First-principles data

Q: What does r²SCAN + harmonic transition-state theory give for regular Ga-O bonding site near the all-amorphous interface of HfO2 on InGaZn4O7 (2.1 Å into the amorphous InGaZn4O7 from interface 1, total charge 0, reaction: Ga-O + H2 → Ga-H + H-O) (remark: one path at one site in one model; the products have a lower arrangement; only H's modes are counted; no tunnelling; not checked against measurements)?
A: The hydrogen/deuterium rate ratio of the back reaction at 125 °C is 2.8 and the hydrogen/deuterium rate ratio of the back reaction at 400 °C is 2.0.

Task: estimate the r²SCAN + harmonic transition-state theory result for a Si dangling bond (backed by two Si and one Ge, a centre of the Pb family) near the interface of SiO2 on strained Si0.75Ge0.25(001), lattice-matched in-plane to Si (0.9 Å into the Si0.75Ge0.25 from interface 1, total charge +1, reaction: Si-H + H on an anion → bare Si + H2) (remark: one path at one site in one model; a lower spin state wasn't relaxed; only H's modes are counted; no tunnelling; the same calculation in HSE06 missed its lab check).
Answer: hydrogen/deuterium rate ratio of the back reaction at 125 °C 1.9 and hydrogen/deuterium rate ratio of the back reaction at 400 °C 1.9